Calculated properties

Crystal  Case  Functional  Remark  Electron-impact total ionization cross section (TICS) at 12 eV [Å²]  Electron-impact total ionization cross section (TICS) at 15 eV [Å²]  Electron-impact total ionization cross section (TICS) at 20 eV [Å²]  Electron-impact total ionization cross section (TICS) at 30 eV [Å²]  Electron-impact total ionization cross section (TICS) at 50 eV [Å²]  Electron-impact total ionization cross section (TICS) at 70 eV [Å²]
gaseous PH(CF3)  name: hydrido(trifluoromethyl)phosphorus  binary-encounter-Bethe (BEB) theory on Hartree-Fock orbitals with an ωB97M-V threshold  not checked against measurements  0.156  0.668  1.69  3.95  6.32  7.18
gaseous AsCl2Br  name: bromodichloroarsine  binary-encounter-Bethe (BEB) theory on Hartree-Fock orbitals with an ωB97M-V threshold  not checked against measurements  0.273  1.87  5.29  9.56  12.8  13.2
gaseous TeF5  name: tellurium pentafluoride  binary-encounter-Bethe (BEB) theory on Hartree-Fock orbitals with an ωB97M-V threshold  not checked against measurements  0.000489  0.0892  0.425  2.67  5.46  6.76
gaseous CrO2Br2  name: dibromodioxochromium  binary-encounter-Bethe (BEB) theory on Hartree-Fock orbitals with an ωB97M-V threshold  not checked against measurements; its ionization threshold is unsure; Hartree-Fock's electronic state may differ from DFT's  0.141  1.31  4.01  7.86  11.1  11.9
gaseous SnH3(vinyl)  name: trihydrido(vinyl)tin  binary-encounter-Bethe (BEB) theory on Hartree-Fock orbitals with an ωB97M-V threshold  not checked against measurements  0.350  1.79  4.17  7.42  9.62  9.83
gaseous SF2Cl  name: chlorodifluorosulfur  binary-encounter-Bethe (BEB) theory on Hartree-Fock orbitals with an ωB97M-V threshold  not checked against measurements  0.0999  0.681  1.97  4.33  6.69  7.46
gaseous CoClBr  name: bromochlorocobalt  binary-encounter-Bethe (BEB) theory on Hartree-Fock orbitals with an ωB97M-V threshold  not checked against measurements; Hartree-Fock's electronic state may differ from DFT's  0.229  1.68  4.11  7.07  9.37  9.75
gaseous VOBr3  name: tribromooxovanadium  binary-encounter-Bethe (BEB) theory on Hartree-Fock orbitals with an ωB97M-V threshold  not checked against measurements; Hartree-Fock's electronic state may differ from DFT's  0.220  2.00  5.73  10.5  14.1  14.7
gaseous V(O)H3  name: trihydridooxovanadium  binary-encounter-Bethe (BEB) theory on Hartree-Fock orbitals with an ωB97M-V threshold  not checked against measurements; Hartree-Fock's electronic state may differ from DFT's  0.000418  0.565  2.03  3.97  5.52  5.93
gaseous CF3OCF=CF2  name: perfluoro(methyl vinyl ether)  binary-encounter-Bethe (BEB) theory on Hartree-Fock orbitals with an ωB97M-V threshold  not checked against measurements  0.134  0.388  0.959  3.80  7.69  9.54
gaseous Al(CH2SiMe3)Cl2  name: dichloro(trimethylsilylmethyl)aluminium  binary-encounter-Bethe (BEB) theory on Hartree-Fock orbitals with an ωB97M-V threshold  not checked against measurements  0.300  2.33  7.90  15.5  21.6  22.7
gaseous SiMe2Cl2  name: dichlorodimethylsilane  binary-encounter-Bethe (BEB) theory on Hartree-Fock orbitals with an ωB97M-V threshold  not checked against measurements  0.136  1.32  4.77  9.70  13.7  14.5